Calculated properties

orthorhombic KGdThTe6 in Amm2 by r²SCAN+rVV10 → net spin moment 0.78 μB/atom
orthorhombic EuInBr3 in Cmcm by r²SCAN+rVV10 → net spin moment 1.40 μB/atom
Co2Zr3B2N3 in I4/mmm by r2SCAN meta-GGA → net spin moment 0.00 μB/atom
trigonal Rb3Li2GaF9 in P-3m1 by r2SCAN meta-GGA → net spin moment 0.07 μB/atom
monoclinic Na2ZnRh2O6 in C2/m by r2SCAN meta-GGA → net spin moment 0.18 μB/atom
orthorhombic RbBa2PuBr8 in Pmmm by r²SCAN+rVV10 → net spin moment 0.42 μB/atom
orthorhombic LiTl2VCl5 in Cmc2_1 by r²SCAN+U+rVV10 → net spin moment 0.33 μB/atom
tetragonal Cs3VBr7 in P4/mbm by r²SCAN+U+rVV10 → net spin moment 0.09 μB/atom
monoclinic Sr6NiIn2 in P2_1/c by r2SCAN meta-GGA → net spin moment 0.03 μB/atom
cubic Zr2MnRu in Fm-3m by r2SCAN meta-GGA → net spin moment 0.56 μB/atom
Cs2Cu3CrF12 in R-3m by r²SCAN+U → net spin moment 0.07 μB/atom
orthorhombic RbFeZrS3 in Cmcm by r2SCAN meta-GGA → net spin moment 0.50 μB/atom
rhombohedral Hf2ZrV9 in R-3m by r2SCAN meta-GGA → net spin moment 0.02 μB/atom
tetragonal CaAgCu2F8 in I-4 by r2SCAN meta-GGA → net spin moment 0.08 μB/atom
monoclinic CrNi2Pd6 in C2/m by r2SCAN meta-GGA → net spin moment 0.07 μB/atom
triclinic C12H16F6N2O4V2 in P-1 by r²SCAN+rVV10 → net spin moment 0.00 μB/atom